Simulation summary

the gas-phase ligand exchange Co(Me-amd)2 + BH3 → CoH(Me-amd) + BH2N(C(CH3)(NCH3))(CH3), Me-amd: N,N'-dimethylacetamidinate by PBE0-D3(BJ)//ωB97X-D3(BJ) (remark: not checked against measurements) -> enthalpy of reaction at 298 K -19.6 kJ/mol
monoclinic HfO2 [P21/c], C on O's site next to La on Hf's site, on the O site with 3 Hf neighbours at a mean 2.08 Å, net spin 1 μB at charge +2 and 2 μB at charge +1, in a metastable form at charge +2 by HISS + one-dimensional multiphonon theory with HSE06 coupling (remark: it has rearranged away from the named sites; one charge is never the lowest (negative U); other routes probably dominate; such values missed their lab check badly, and real capture can be far faster) -> σ$_{n}$ (direct multiphonon, 300 K, q = +2) 3.1e-21 cm²
oxygen vacancy close to the Si(001)–SiO$_{2}$ interface in structural model 3, 0.9 Å into the Si from interface 1, total charge 0, reaction: Si-Si + H2 → Si-H + H-Si by DFT-r2SCAN (remark: one path at one site in one model; not checked against measurements) -> initial-state energy, E$_{IS}$, with the lone neutral site and H$_{2}$ in the gas phase as the energy zero 0.12 eV, transition-state energy, E$_{TS}$, with the bare neutral site and H$_{2}$ in the gas phase as the energy zero 1.60 eV, energy of the final state with respect to the neutral site plus free H$_{2}$ -0.43 eV
amorphous TiSi2O6, one Xe atom, at one cell's lowest site, centred 3.15 Å from the nearest atom of the undisturbed glass, closest contact Xe to O 3.36 Å, at rest by r2SCAN+rVV10 (remark: a learned potential made the glass; bonds of the glass change) -> Bader charge on Xe 0.04 e, maximum atomic displacement of the glass 0.69 Å, glass strain energy 0.09 eV, strain energy still stored in the matrix after removal of the gas species 0.08 eV
amorphous InGaZnO$_{4}$ cooled from the melt at 270 K/ps, O atom (bonded to 1 In, 1 Ga and 2 Zn; 3.18 Å from the defect) at an O vacancy with one H 4.6 Å away (charge +1; as H on metal; the missing O was bonded to 1 In and 3 Zn; the metals nearest to the vacant site are Zn at 1.9 Å, Zn at 2.3 Å, In at 2.6 Å, Zn at 2.9 Å and Ga at 3.2 Å) by DFT-r2SCAN (remark: not checked against measurements; a learned potential made the glass; includes a lasting rearrangement of the glass; without the cell's charged background, about 0.2 eV higher per unit of positive charge; with the core hole its sign may differ) -> ΔE$_{B}$(O 1s, initial state) with respect to the pristine-film O average 0.19 eV, defect-induced initial-state shift in the O 1s binding energy of the same atom -0.66 eV
beta-N$_{4}$Si$_{3}$, substitutional C on the Si site next to substitutional Hf on the Si site, ground-state configuration in each charge state by DFT-HSE06 (remark: the supercell may bias an open shell's anisotropy; not checked against measurements) -> lowest eigenvalue of the elastic dipole tensor in charge state -1, with the Fermi level at the VBM (positive for lattice expansion) -1.4 eV, middle of the three eigenvalues of the elastic dipole P, charge state q = -1, Fermi level pinned at the VBM, P > 0 for expansion 1.1 eV, largest principal elastic dipole component, q = -1, Fermi level referenced to and set at the VBM (positive sign for lattice dilation) 28.8 eV
fluorine-terminated (0001) surface of α-quartz SiO$_{2}$ (9.7 F atoms per nm²), etch step (*O)SiF3 + CH3F(g) → *OCH3 + SiF4(g) (CH3F breaking the last Si-O back bond; once the site has reacted with 1 HF), periodic slab with a lateral area of 1.44 nm² by RPBE//r2SCAN+rVV10 (remark: not checked against measurements) -> initial-state adsorption energy E$_{ad}$ (negative for binding) 0.04 eV
β-ZrF$_{4}$($\bar{1}$11) slab, ligand transfer F* + Ga(NMe2)3 → NMe2* + GaF(NMe2)2, which hands NMe2 to a top Zr atom (originally bonded to 6 F), lateral cell area of 1.80 nm² by r2SCAN+rVV10 (remark: not checked against measurements) -> binding energy of the reactant on the surface before reaction (negative if bound) -1.64 eV, ΔE$_{r}$ from isolated reactants to desorbed products 0.07 eV, energy of reaction from the isolated reactants to the adsorbed products, without desorption -1.07 eV, desorption energy of the gaseous reaction product 1.14 eV
Al$_{0.75}$Sc$_{0.25}$N in the flat-layer P6_3/mmc-type hexagonal structure (planarity imposed), cation sites 6.25% occupied by Zr and 2.08% vacant for charge neutrality, in-plane lattice fixed to that of wurtzite (0001) at +2% biaxial strain, one Al$_{32}$Sc$_{12}$Zr$_{3}$N$_{48}$ special quasirandom structure by DFT-r2SCAN (remark: not checked against measurements) -> cell parameter a 3.344 Å, c-axis lattice parameter 4.424 Å
pristine ($\bar{1}$11) facet of m-ZrO$_{2}$, surface Zr atom (bonded to 6 O, and to F of the adsorbate; 0.9 Å below the adsorbate-free surface's top heavy atom; one of 2 alike) beside intact adsorbed octafluorocyclobutane, at a coverage of 0.75/nm² by HSE06 ΔSCF on r2SCAN+rVV10 geometries (remark: its lab check passed, but had no case like this; less sure for a transition metal in a compound) -> ΔBE(Zr 3d5/2) vs. the substrate peak -0.04 eV
CN$_{4}$Si$_{2}$ [Aea2], substitutional Ir on the Si site by DFT-r2SCAN -> minimum Ir–N interatomic distance in charge state +2 1.85 Å, displacement of Ir from the lattice site in charge state +2 0.23 Å, minimum Ir–N interatomic distance in charge state +1 1.86 Å, displacement of Ir from the lattice site in charge state +1 0.28 Å, minimum Ir–N interatomic distance in charge state 0 1.93 Å, displacement of Ir from the lattice site in charge state 0 0.39 Å
Mg migration along the Σ5 (210)[001] symmetric tilt grain boundary in fcc Ir by DFT-r2SCAN (remark: this method missed its lab check) -> migration barrier of the Mg_Ir–V_Ir complex in the [001] direction 2.19 eV, migration barrier of the Mg_Ir–V_Ir complex in the [1$\bar{2}$0] direction 2.47 eV, Mg interstitial(cy) migration barrier along [001] 1.62 eV, Mg interstitial(cy) migration barrier along [1$\bar{2}$0] 2.05 eV
Pd on Ta's site in amorphous Ta75Si25, mean over sites by DFT-r2SCAN (remark: a learned potential made the glass) -> Bader charge of Pd -1.17 e, V$_{B}$(Pd) 18.5 Å^3, on-site magnetic moment of Pd 0 Bohr magnetons, d$_{min}$(Pd–X), X = any neighbouring atom 2.38 Å
zinc-blende AlP, substitutional Pb on the Al site by DFT-r2SCAN -> Bader charge of the Pb atom in charge state +1 0.75 e
CO adsorbed on Si-terminated Mo$_{3}$Si(110) precovered with 17.0 O per nm², simulation cell of 1.35 nm² in the surface plane by optB88-vdW//rev-vdW-DF2 (remark: the same calculation in rev-vdW-DF2 missed its lab check on clean surfaces; the surface itself rearranges; the layer rearranges into a lower form than its reference; the search may have missed a lower arrangement of the layer; may include a further rebuilding of the surface) -> adsorption energy, with more negative values meaning stronger binding -0.84 eV, change in adsorption energy relative to the clean surface (positive = weaker binding) 0.81 eV
cubic Sc2O3 [Ia-3], Ni on Sc's site, on the 8a site with 6 O neighbours at a mean 2.12 Å, in the growth that favours it most, with chemical potentials relative to the elements of -1.31 eV for Ni and -8.01 eV for Sc by r2SCAN with HSE06 band edges (remark: not checked against measurements) -> defect formation energy ΔH$_{D}$,q (q = +1, E$_{F}$ = E$_{V}$) -0.59 eV, defect formation energy ΔH$_{D}$,q (q = 0, E$_{F}$ = E$_{V}$) 1.13 eV, defect formation energy ΔH$_{D}$,q (q = -1, E$_{F}$ = E$_{V}$) 3.09 eV, defect formation energy ΔH$_{D}$,q (q = -2, E$_{F}$ = E$_{V}$) 8.44 eV, defect formation energy ΔH$_{D}$,q (q = -3, E$_{F}$ = E$_{V}$) 13.65 eV, energy of defect formation with the Fermi level at the gap centre 0.24 eV